Computed values

formula & symmetry & system & theory & remark & ²⁹Si isotropic hyperfine coupling constant [MHz] & ²⁹Si anisotropic HFCC A$_{aniso}$ (A∥ = A$_{iso}$ + 2A_aniso) [MHz] \\
\hline
diamond cubic Si & Fd-3m & In on Si's site next to interstitial Fe, charge 0, spin 3/2, about C2v symmetry, nucleus: Si with 3 Si at 2.33 to 2.34 Å, 1 Fe at 2.45 Å and 1 In at 2.62 Å, 2.45 Å from the atom with the most spin, mean of 2 alike & HSE06 & the isotropic part lacks core polarization & 0.79 & -1.59 \\
β-Si$_3$N$_4$ & P6$_3$/m & vacancy-vacancy pair ($\mathrm{V_{N}}$–$\mathrm{V_{Si}}$), charge +1, spin 1, on the N site with 3 Si at a mean 1.73 Å, about C1 symmetry, nucleus: Si with 4 N at 1.71 to 1.74 Å, 3.25 Å from the atom with the most spin, mean of 2 alike & r²SCAN on HSE06 geometries & the isotropic part lacks core polarization & 14.9 & -0.57 \\
β-SiC & - & Si-site vacancy, 3C polytype, charge +1, spin 1/2, about C2v symmetry, nucleus: Si with 4 C at 1.87 to 1.90 Å, 3.72 Å from the atom with the most spin, mean of 2 alike & r²SCAN on HSE06 geometries & a lower, rearranged state exists; the state is in doubt; may be spin-contaminated; the isotropic part lacks core polarization & -15.0 & -1.30 \\
alpha-quartz SiO2 & P3221 & As on Si's site next to interstitial O, charge 0, spin 1/2, about C1 symmetry, nucleus: Si with 4 O at 1.61 Å, 3.25 Å from the atom with the most spin & HSE06 & the isotropic part lacks core polarization & 0.18 & -0.41 \\
sinoite (Si$_2$N$_2$O) & - & C-C pair ($\mathrm{C_{N}}$–$\mathrm{C_{N}}$), charge +1, spin 1/2, about C1 symmetry, nucleus: Si with 1 O at 1.61 Å, 2 N at 1.72 Å and 1 C at 1.87 Å, 1.87 Å from the atom with the most spin & r²SCAN on HSE06 geometries & this charge is never the stable one; the isotropic part lacks core polarization & 28.2 & 1.44 \\
zinc blende SiGe & F-43m & Si interstitial, an ordered alloy, charge -1, spin 1/2, about C1 symmetry, nucleus: Si with 3 Ge at 2.34 to 2.56 Å and 1 Si at 2.46 Å, part of the defect, 2.55 Å from the atom with the most spin & DD-PBE0 on HSE06 geometries & the state is in doubt; probably depends on the cell's size; the isotropic part lacks core polarization & -10.9 & -16.4 \\